Calculated properties

Li2TbGa (Fm-3m), temperature: 300 by a constant relaxation time in r²SCAN with spin-orbit coupling -> Seebeck coefficient without doping at 300 K -18 μV/K
rock-salt TbAs by a constant relaxation time in r²SCAN with spin-orbit coupling -> Seebeck coefficient without doping at 300 K -7 μV/K, Seebeck coefficient with 10²⁰ electrons per cm³ at 300 K from the bands alone -9 μV/K, Seebeck coefficient with 10²⁰ holes per cm³ at 300 K from the bands alone -6 μV/K
AgBiTe2 (R-3m), temperature: 300 by a constant relaxation time in r²SCAN with spin-orbit coupling -> Seebeck coefficient without doping at 300 K 10 μV/K
B1 LaP, temperature: 300 by a constant relaxation time in PBEsol with spin-orbit coupling -> Seebeck coefficient without doping at 300 K -29 μV/K
ordered LaAs0.25P0.75 (Pm-3m), temperature: 300 by a constant relaxation time in r²SCAN with spin-orbit coupling -> Seebeck coefficient without doping at 300 K -91 μV/K
CaAuAs (P63/mmc), temperature: 300 by a constant relaxation time in r²SCAN with spin-orbit coupling -> Seebeck coefficient without doping at 300 K 29 μV/K
TbTaRu2 (Fm-3m), temperature: 300 by a constant relaxation time in r²SCAN with spin-orbit coupling -> Seebeck coefficient without doping at 300 K -4 μV/K
Bi2TeCl (R-3m), temperature: 300 by a constant relaxation time in r²SCAN with spin-orbit coupling -> Seebeck coefficient without doping at 300 K -64 μV/K